Computed values

compound  space group  functional  result
Cr₆PdPtN₂  Fm3̄m  r²SCAN+rVV10  mean density of states in a window of roughly ±0.2 eV centred on EF 1.294 states/eV per atom
W₂MoRu  Fm3̄m  vdW-DF-C09  mean density of states in a window of roughly ±0.2 eV centred on EF 1.109 states/eV per atom; mean Fermi speed 3.857 10⁵ m/s; modulus of rigidity (Hill average) 99.35 GPa; VRH Young's modulus 269.2 GPa; elastic constant C11 404.8 GPa; elastic constant C12 260.7 GPa
HfIrPtAu  Pmmm  LDA  mean density of states in a window of roughly ±0.2 eV centred on EF 0.104 states/eV per atom
Ca3InO  Pm-3m  PBEsol+SOC  mean density of states in a window of roughly ±0.2 eV centred on EF 0.693 states/eV per atom